Relaxed structures from a DFT study of As on B's site next to interstitial H in BAs (F-43m)

They can include metastable forms, forms that only their symmetry keeps from distorting, and reference structures, such as a clean host or a free molecule. Many lattices were held, and may come from another functional. Learned potentials proposed many of the starting structures, and made any amorphous part.

A supercell with the defect (33 As, 31 B and 1 H atoms, charge +1), relaxed in r2SCAN:
65
Lattice="0 9.569 0 -9.569 0 0 0 0 9.569" pbc="T T T"
B -4.783 4.781 0.002
As -3.6 1.144 1.14
As -1.14 3.608 1.141
As -8.366 1.189 1.195
As -5.988 3.588 1.192
As -8.384 5.981 1.176
As -3.589 5.981 1.189
As -5.982 8.385 1.175
As -1.192 8.362 1.192
B -4.827 2.325 2.324
B -2.329 4.83 2.33
H -2.383 2.329 2.384
B -9.542 2.391 2.385
B -7.206 4.783 2.363
B -9.565 7.175 2.387
B -4.769 7.209 2.358
B -2.382 9.548 2.382
B -7.174 9.565 2.388
As -3.254 3.249 3.254
As -6.113 6.125 3.47
As -1.14 1.145 3.6
As -5.983 1.184 3.587
As -8.374 3.588 3.591
As -1.189 5.981 3.589
As -8.378 8.376 3.583
As -3.585 8.378 3.585
As -4.718 4.722 4.716
B -4.78 0 4.78
B -2.324 2.325 4.827
B -7.204 2.362 4.777
B -0.002 4.782 4.783
B -7.209 7.212 4.796
B -2.358 7.209 4.769
B -9.535 9.543 4.782
As -8.386 1.173 5.986
As -3.587 1.184 5.983
As -1.192 3.587 5.988
As -8.382 5.977 5.98
As -5.981 8.382 5.981
As -1.175 8.385 5.982
As -6.12 3.464 6.121
As -3.471 6.124 6.112
B -7.178 0 7.178
B -9.568 2.389 7.176
B -4.776 2.362 7.204
B -7.21 4.795 7.21
B -2.363 4.783 7.206
B -9.565 7.179 7.176
B -4.796 7.211 7.209
B -2.387 9.565 7.174
As -5.986 1.173 8.386
As -1.195 1.189 8.366
As -8.382 3.576 8.382
As -3.59 3.588 8.374
As -5.98 5.977 8.383
As -1.177 5.981 8.383
As -8.374 8.371 8.374
As -3.583 8.376 8.378
B -2.385 2.391 9.543
B -9.545 4.791 9.545
B -4.783 9.543 9.534
B -7.176 2.389 9.568
B -7.176 7.179 9.566
B -2.387 7.175 9.565
B -9.568 9.568 9.568

A supercell with the defect (33 As, 31 B and 1 H atoms, charge +1), relaxed in HSE06:
65
Lattice="0 9.569 0 -9.569 0 0 0 0 9.569" pbc="T T T"
B -4.783 4.782 0.001
As -3.602 1.144 1.14
As -1.141 3.608 1.142
As -8.367 1.189 1.196
As -5.988 3.588 1.192
As -8.385 5.981 1.177
As -3.59 5.981 1.189
As -5.983 8.384 1.175
As -1.193 8.362 1.193
B -4.826 2.325 2.324
B -2.33 4.829 2.33
H -2.373 2.324 2.373
B -9.544 2.391 2.386
B -7.206 4.783 2.363
B -9.565 7.175 2.387
B -4.769 7.209 2.359
B -7.174 9.565 2.388
B -2.382 9.551 2.383
As -3.247 3.242 3.247
As -6.114 6.125 3.47
As -1.14 1.144 3.601
As -5.983 1.184 3.588
As -8.374 3.588 3.591
As -1.189 5.981 3.59
As -8.379 8.376 3.583
As -3.585 8.378 3.586
As -4.717 4.722 4.715
B -4.78 0 4.78
B -2.323 2.325 4.826
B -7.203 2.363 4.777
B -0.001 4.782 4.783
B -7.209 7.212 4.797
B -2.359 7.209 4.77
B -9.534 9.543 4.784
As -8.386 1.173 5.987
As -3.588 1.184 5.983
As -1.192 3.588 5.988
As -8.383 5.977 5.98
As -5.981 8.382 5.981
As -1.175 8.384 5.983
As -6.121 3.465 6.121
As -3.471 6.123 6.113
B -7.178 0 7.178
B -9.568 2.389 7.176
B -4.776 2.363 7.204
B -7.209 4.796 7.21
B -2.363 4.783 7.205
B -9.566 7.179 7.177
B -4.797 7.212 7.209
B -2.388 9.565 7.174
As -5.987 1.173 8.386
As -1.196 1.189 8.367
As -8.382 3.577 8.382
As -3.591 3.588 8.375
As -5.981 5.977 8.383
As -1.177 5.981 8.384
As -8.374 8.371 8.374
As -3.583 8.375 8.378
B -2.386 2.391 9.545
B -9.545 4.791 9.545
B -4.784 9.543 9.534
B -9.568 -0.001 9.568
B -7.176 2.389 9.568
B -7.177 7.179 9.566
B -2.387 7.175 9.565

A supercell with the defect (33 As, 31 B and 1 H atoms, charge +1), relaxed in PBEsol:
65
Lattice="0 9.569 0 -9.569 0 0 0 0 9.569" pbc="T T T"
B -7.176 2.39 0
B -4.784 4.782 0.002
As -3.6 1.144 1.138
As -1.141 3.608 1.142
As -8.367 1.189 1.196
As -5.989 3.589 1.193
As -8.385 5.982 1.176
As -3.59 5.982 1.189
As -5.984 8.385 1.175
As -1.193 8.363 1.193
B -4.827 2.324 2.322
B -2.33 4.832 2.331
H -2.363 2.306 2.364
B -9.544 2.392 2.387
B -7.208 4.783 2.363
B -9.565 7.175 2.387
B -4.768 7.211 2.357
B -7.174 9.565 2.388
B -2.382 9.552 2.382
As -3.252 3.247 3.252
As -6.119 6.131 3.463
As -1.138 1.144 3.6
As -5.984 1.184 3.588
As -8.375 3.589 3.592
As -1.189 5.982 3.59
As -8.378 8.375 3.583
As -3.585 8.379 3.585
As -4.709 4.715 4.706
B -4.78 0 4.78
B -2.322 2.324 4.827
B -7.205 2.362 4.776
B -0.002 4.782 4.784
B -7.209 7.212 4.798
B -2.358 7.211 4.769
B -9.532 9.542 4.784
As -8.388 1.173 5.988
As -3.588 1.184 5.983
As -1.193 3.588 5.989
As -8.383 5.977 5.981
As -5.982 8.383 5.981
As -1.175 8.385 5.984
As -6.125 3.458 6.126
As -3.465 6.129 6.117
B -7.179 0.001 7.179
B -4.775 2.362 7.205
B 0 2.39 7.176
B -7.209 4.796 7.21
B -2.363 4.783 7.207
B -9.565 7.179 7.177
B -4.798 7.212 7.209
B -2.387 9.566 7.174
As -5.988 1.173 8.387
As -1.197 1.19 8.368
As -8.383 3.575 8.382
As -3.592 3.589 8.376
As -5.981 5.977 8.383
As -1.177 5.982 8.384
As -8.374 8.371 8.374
As -3.583 8.375 8.378
B -2.386 2.392 9.545
B -9.545 4.793 9.544
B -4.785 9.542 9.531
B -9.568 -0.001 9.568
B -7.177 7.179 9.566
B -2.387 7.175 9.565

A supercell with the defect (33 As, 31 B and 1 H atoms, charge +1), relaxed in RPBE:
65
Lattice="0 9.569 0 -9.569 0 0 0 0 9.569" pbc="T T T"
B -7.176 2.389 -0.001
B -4.784 4.782 0.002
As -3.6 1.144 1.139
As -1.141 3.607 1.142
As -8.367 1.189 1.196
As -5.989 3.589 1.192
As -8.385 5.982 1.176
As -3.59 5.982 1.188
As -5.984 8.386 1.175
As -1.193 8.362 1.193
B -4.828 2.324 2.323
B -2.33 4.832 2.33
H -2.367 2.313 2.368
B -9.544 2.391 2.386
B -7.208 4.782 2.362
B -9.565 7.175 2.387
B -4.768 7.211 2.357
B -7.174 9.565 2.388
B -2.382 9.551 2.382
As -3.253 3.249 3.253
As -6.119 6.13 3.463
As -1.139 1.144 3.6
As -5.984 1.184 3.588
As -8.375 3.589 3.591
As -1.188 5.982 3.59
As -8.378 8.376 3.582
As -3.585 8.379 3.585
As -4.709 4.713 4.706
B -4.78 0 4.781
B -2.323 2.325 4.828
B -7.205 2.362 4.776
B -0.002 4.782 4.784
B -7.209 7.212 4.799
B -2.358 7.211 4.768
B -9.533 9.542 4.785
As -8.387 1.173 5.988
As -3.588 1.184 5.983
As -1.192 3.588 5.989
As -8.383 5.977 5.98
As -5.981 8.383 5.981
As -1.175 8.385 5.984
As -6.125 3.458 6.126
As -3.465 6.129 6.116
B -7.179 0 7.179
B -4.775 2.362 7.205
B 0.001 2.389 7.176
B -7.21 4.797 7.21
B -2.363 4.782 7.207
B -9.565 7.179 7.177
B -4.799 7.211 7.209
B -2.388 9.565 7.174
As -5.988 1.173 8.387
As -1.196 1.189 8.367
As -8.382 3.576 8.382
As -3.591 3.589 8.375
As -5.98 5.977 8.383
As -1.177 5.982 8.384
As -8.374 8.371 8.374
As -3.582 8.375 8.378
B -2.386 2.392 9.545
B -9.545 4.793 9.544
B -4.785 9.542 9.533
B -7.177 7.179 9.566
B -2.387 7.175 9.565
B -9.568 9.568 9.568
